DFT results

bare tungsten(110), reaction PC4H11O3* → PC4H10O2* + HO* at a full inhibitor layer of butylphosphonic acid (bound by BuPO3H2 → PC4H10O3* + ½ H2; 5.4 per nm²), 1.48 nm² cell / RPBE//r²SCAN+rVV10 (remark: r2SCAN+rVV10 missed its lab check on layers' densities and losses; an unconfirmed saddle; other bonds change too; the initial surface has a lower form) / activation energy barrier 0.91 eV
O-site F in amorphous In-Zn mixed oxide ([In]:[Zn] = 1:5), at an O site originally bonded to Zn at 1.98 Å, Zn at 2.01 Å, In at 2.16 Å, In at 2.23 Å, Fermi level at the conduction band minimum, against ½F2 and ½O2 / HISS (remark: a learned potential made the glass; not checked against measurements; one site in one model; in a larger cell the conduction band may take its electrons) / formation energy in charge state -1 0.74 eV
NiCl2(s) (space group R-3m), etch reaction NiCl2(s) + CH3COOH(g) → NiCl(CH3COO)(g) + HCl(g) / rev-vdW-DF2//r²SCAN+rVV10 (remark: only r2SCAN+rVV10 has a lab check's verdict) / overall reaction energy per atom removed 2.36 eV
clean (-111)-oriented monoclinic HfO2 surface, F atom (in F3Si; bonded to Si; one of 2 alike) of reacted SiF4 (split into F3Si (on Hf and O) and F (on Hf)), coverage 0.76 per nm² / HSE06 ΔSCF on r²SCAN+rVV10 geometries (remark: its lab check passed, but had no case like this; other products may be lower) / F 1s binding energy (referenced to the vacuum level of the adsorbate-free surface, calibrated to one measured line) 692.70 eV
cyclo[CH2CH2CH2CHCH]* on Ni/Si-terminated NiSi(111) / RPBE//rev-vdW-DF2 (remark: the same calculation in rev-vdW-DF2 missed its lab check) / surface binding energy of the adsorbate, Eb (negative if bound) -0.74 eV / reaction energy of formation from gaseous CH4 and gaseous H2 4.63 eV
InGaZnO4 in a low-density amorphous state at 5.24 g/cm³, O atom (of a hydroxyl; neighbours Zn at 1.97 Å (which has 4 O), In at 2.22 Å (5 O), In at 2.46 Å (3 O); H at 0.975 Å; 0.97 Å from the defect) at interstitial H (charge -1; as a hydroxyl; nearest metals Zn at 2.5 Å, In at 2.5 Å, In at 2.6 Å, Zn at 2.6 Å and In at 3.6 Å) / r2SCAN meta-GGA (remark: such values missed their lab check; a learned potential made the glass; metals trap two of the electrons, and in HSE06 such forms are almost never as stable as charge +1; includes a lasting rearrangement of the glass) / C_Q(¹⁷O) -5.05 MHz / asymmetry parameter η of the electric field gradient tensor 0.80
clean (111) surface of rhodium, surface Rh atom (bonded to H and 9 Rh, and to C of the adsorbate; level with the adsorbate-free surface's top heavy atom; one of 2 alike) beside reacted GaEt3 (split into C2H5Ga (on Rh) and 2 × C2H5 (on Rh)), coverage 1.01 per nm² / r²SCAN ΔSCF on r²SCAN+rVV10 geometries (remark: its lab check passed, but had no case like this; other products may be lower) / binding energy of the Rh 3d5/2 photoemission line (zero at the Fermi level, calibrated using one measured line) 306.97 eV / Rh 3d5/2 CLS relative to the substrate component -0.24 eV / initial-state contribution to the substrate-referenced rhodium 3d5/2 binding-energy shift -0.33 eV / final-state (screening) contribution to the Rh 3d5/2 binding energy shift from the substrate line 0.09 eV
amorphous HfO2 on amorphous InGa3Zn2O8, O atom (bonded to 2 Ga at 1.93 to 2.00 Å, 1 Zn at 1.97 Å and 1 In at 2.36 Å; 2.4 Å from the defect's centre; 4.7 Å into the amorphous InGa3Zn2O8 from the interface) at an O vacancy (charge 0; 4.1 Å into the amorphous InGa3Zn2O8 from the interface) in a stack / HSE06 ΔSCF (remark: atoms' shifts narrowly missed their lab check; one small model of the interface; includes a wider rearrangement of the stack) / ΔBE (O 1s, same atom, with defect minus without) 0.13 eV
amorphous-phase Al2O3, reaction Al-O + H2 → Al-H + H-O of one molecule with one Al-O bond, at one 1.83 Å bond picked as typical, with the attacked Al bonded to 5 O, and the leaving O to 3 Al at angles of 98° and 107° to the bond / r²SCAN+rVV10 (remark: barely checked against measurements; a learned potential made the glass; probably about 0.2 eV too low, to judge by coupled cluster on molecules; the search is unsure in glasses with a metal; includes the molecule's move from another atom, where it may react more easily) / reaction barrier measured from the molecule's most stable state beside the bond 1.45 eV
bare copper(111), isopropoxodimethylaluminium adsorbed on a full inhibitor layer of acetic acid (bound by AcOH → C2H3O2* + ½ H2; 6.7 per nm²), less one molecule per cell,, 1.48 nm² cell / rev-vdW-DF2//r²SCAN+rVV10 (remark: not checked against measurements) / energy change on adsorption of the intact molecule (negative if bound) -0.97 eV
ordered Hf0.5Zr0.5O2 (space group Pc), Hf-site Co (Co(Hf)), net spin 3 μB at charge -2 and 2 μB at charge -3 / DD-r²SCAN + one-dimensional multiphonon theory with HSE06 coupling (remark: a real capture probably passes through an excited state; other routes probably dominate; such values missed their lab check badly, and real capture can be far faster) / σn (direct multiphonon, 300 K, q = -2) 2.6e-22 cm²
amorphous Si3N4 with 4.3 NH2 and 4.3 NH per nm², reaction N-H* + HfCl4 → N-HfCl3* + HCl at a full inhibitor layer of benzotriazole (bound by benzotriazole + NH2* → C6H4N3* + NH3; 3.4 per nm²), 1.16 nm² cell, gas at 10 Pa / transition-state theory on HSE06-D3(BJ)//r²SCAN+rVV10 (remark: not checked against measurements; from a constrained structure, not a true saddle; its edge-sharing tetrahedra may be unusually reactive; one patch of a glass that a learned potential made; the slab has a lower form; with estimated vibrations) / log₁₀ of the net reaction rate per surface site (s⁻¹) at 150 °C, side reactions ignored -16.7 / log₁₀ of the net reaction rate per surface site (s⁻¹) at 250 °C, side reactions ignored -13.8 / log₁₀ of the net reaction rate per surface site (s⁻¹) at 350 °C, side reactions ignored -11.9
gaseous GeF4, name: germanium tetrafluoride / binary-encounter-Bethe (BEB) theory on Hartree-Fock orbitals with an ωB97M-V threshold (remark: not checked against measurements; its ionization threshold is unsure) / total electron impact ionisation cross-section at 20 eV 0.403 Å² / total electron impact ionisation cross-section at 30 eV 2.27 Å² / total electron impact ionisation cross-section at 50 eV 4.49 Å² / total electron impact ionisation cross-section at 70 eV 5.52 Å² / total electron impact ionisation cross-section at 100 eV 6.07 Å² / total electron impact ionisation cross-section at 200 eV 5.72 Å²
amorphous phase of In-Ga-Zn-O with 4:1:1 cation stoichiometry, O atom (bonded to 2 In, 1 Ga and 1 Zn; 2.61 Å from the defect) at an O vacancy holding two H (charge 0; as two H on metals; the missing O was bonded to 2 In, 1 Ga and 1 Zn; nearest metals Ga at 2.0 Å, In at 2.4 Å, Zn at 2.4 Å, In at 2.5 Å and In at 3.2 Å) / LAK on r²SCAN geometries (remark: such values missed their lab check; a learned potential made the glass; the sign means little, as η is near 1) / C_Q(¹⁷O) -2.80 MHz
amorphous phase of In-Ga-Zn-O with 1:1:2 cation stoichiometry, O atom (bonded to 2 In and 2 Zn; 2.63 Å from the defect) at an O vacancy (charge 0; the missing O was bonded to 2 Ga and 1 Zn; nearest metals Ga at 1.4 Å, Ga at 1.4 Å, Zn at 2.1 Å, In at 3.1 Å and Zn at 3.2 Å) / HSE06 on r²SCAN geometries (remark: such values missed their lab check; a learned potential made the glass) / C_Q(¹⁷O) 2.07 MHz
the gas-phase reaction B(NEtMe)3 + NH3 → B(NH2)(NEtMe)2 + HNEtMe / transition-state theory on PBE0-D3(BJ) (remark: not checked against measurements; the barrier from the reactants' complex may be much higher) / log10 of the rate per molecule in s⁻¹ at a co-reactant partial pressure of 100 Pa and 200 °C -10.3 / log10 of the rate per molecule in s⁻¹ at a co-reactant partial pressure of 100 Pa and 300 °C -8.1 / log10 of the rate per molecule in s⁻¹ at a co-reactant partial pressure of 100 Pa and 400 °C -6.5
gaseous TiOCl⁻, triplet, anion of: chlorooxotitanium / ωB97X-D3(BJ) / harmonic wave number ν̃ of vibration 1 of 3 in order of increasing energy 143 cm^-1 / harmonic wave number ν̃ of vibration 2 of 3 in order of increasing energy 332 cm^-1 / harmonic wave number ν̃ of vibration 3 of 3 in order of increasing energy 975 cm^-1
Ga2O3 with an amorphous structure, Ga atom (bonded to 4 O and 1 H; to 5 O without the defect; 1.80 Å from the defect) at an O vacancy holding two H (charge 0; as two H on metals; the missing O was bonded to 4 Ga; nearest metals Ga at 1.8 Å, Ga at 2.1 Å, Ga at 2.2 Å, Ga at 2.3 Å and Ga at 3.2 Å) / LAK on r²SCAN geometries (remark: such values missed their lab check; a learned potential made the glass) / ⁷¹Ga quadrupole coupling constant (C_Q) -15.5 MHz
c-In2O3, In-site Fe (Fe(In)), S6-symmetric In site, charge +2, 3 unpaired electrons, no free-carrier scattering, 1e20 defects/cm³ / HSE06 (partly with r²SCAN force constants) + T-matrix and Boltzmann transport (remark: the same calculation in r2SCAN missed its lab check on dopants that give free carriers; the defect's scattering is probably a little low; leaves out scattering by the defect's spin or reorientation; the change in the bonds probably reaches beyond the atoms calculated) / average phonon-defect scattering rate at 0.5 THz 0.041 ns⁻¹ / average phonon-defect scattering rate at 1 THz 0.57 ns⁻¹ / average phonon-defect scattering rate at 1.5 THz 2.5 ns⁻¹ / average phonon-defect scattering rate at 2 THz 7.1 ns⁻¹ / average phonon-defect scattering rate at 3 THz 49 ns⁻¹ / average phonon-defect scattering rate at 4 THz 91 ns⁻¹
clean (0001) surface of ruthenium, Si atom (bonded to O and 3 C) of intact adsorbed SiMe3(OMe), coverage 0.99 per nm² / RPBE ΔSCF on r²SCAN+rVV10 geometries (remark: not checked against measurements; the hole is probably overscreened in this small cell) / core-level Si 2p3/2 binding-energy shift (relative to Si bonded to O and 3 C in gaseous SiMe3(OMe), after adding the adsorbate-free surface's work function) -0.08 eV
Al self-adatom on Al(111) with 25 at.% Ta in the outermost layer / r²SCAN+rVV10 (remark: not checked against measurements; the added element's arrangement is assumed) / adatom migration barrier for hopping in the most favorable direction 0.365 eV / exchange diffusion barrier with a surface atom 0.546 eV
gaseous Mo(allyl)(CO)2, name: (allyl)dicarbonylmolybdenum / ωB97X-D3(BJ) (remark: a ground state's spin is unsure) / lowest Hirshfeld spin population among the carbonyl ligands 0.05 / highest Hirshfeld spin population among the CO ligands 0.18
Chevrel-phase AgMo6S8, r2SCAN structure / HSE06 hybrid DFT / ⟨vF⟩ 2.57 ×10⁵ m/s
an isolated pair of neutral Nb and Tl atoms, lowest electronic state found, relative to the separate atoms / scalar-relativistic CCSD(T) (remark: not checked against measurements) / interaction energy at a separation of 1 Å 283.1 eV